With ωB97M-V/SMD//B3LYP-D4, we obtain for F⁻ attack on a GeH2F-SiH3 cluster representing SiGe with Ge–Si bond rupture in aqueous medium (adduct-free direct pathway, 1 M etchant, 3 added explicit waters) (remark: this method missed its lab check; ωB97M-V's barriers for Ge and SiGe are far above those from measured etch rates) a gas-phase electronic contribution to ΔG‡ at 25 °C of 55.8 kJ/mol, a continuum solvation contribution to the Gibbs energy of activation at 25 °C of 37.0 kJ/mol, a ΔZPE term of the free-energy barrier ΔG‡ at 25 °C of 2.8 kJ/mol, a thermal enthalpy term in the activation free energy at 25 °C of 1.9 kJ/mol and a −TΔS contribution to ΔG‡ at 25 °C of 46.9 kJ/mol. With HSE, we obtain for interstitial oxygen near the SiO2/Si(110) heterointerface (0.9 Å into the amorphous SiO2 from interface 2, bonded to 2 Si at charge 0) (remark: one site in one model; shallow levels aren't counted; the defect moves or rebonds away from this site) a defect charge stable across the Si bandgap of 0.00 e. With harmonic transition-state theory on rev-vdW-DF2, we obtain for the reaction Si2H6* + I* → SiH3SiH2* + HI* on Si-terminated tetragonal MoSi2(112) precovered with 5.6 I per nm² (1.24 nm² cell) (remark: this method missed its lab check on clean surfaces' barriers; the surface itself rearranges; the layer rearranges into a higher form than its reference, and a lower one may exist; the search may have missed a lower arrangement of the layer) a base-10 logarithm of the per-site forward rate constant in s⁻¹ at 200 °C and unit coverages of -1.0, a base-10 logarithm of the per-site forward rate constant in s⁻¹ at 300 °C and unit coverages of 1.3, a base-10 logarithm of the per-site forward rate constant in s⁻¹ at 400 °C and unit coverages of 2.9 and a log10 of the reverse reaction rate per site in s⁻¹ at unit coverages and 300 °C of 4.9. With ωB97M-V//ωB97X-D3(BJ), we obtain for the gas-phase silylation Ir(Me-amd)(CO)2 + Si2H6 → Ir(SiH3)(CO)2 + SiH3N(C(CH3)(NCH3))(CH3) (Me-amd: N,N'-dimethylacetamidinate) an Eckart tunneling coefficient of the highest-lying transition state at 100 °C of 1, an Eckart tunneling coefficient of the highest-lying transition state at 200 °C of 1, an Eckart tunneling coefficient of the highest-lying transition state at 300 °C of 1 and an Eckart tunneling coefficient of the highest-lying transition state at 400 °C of 1.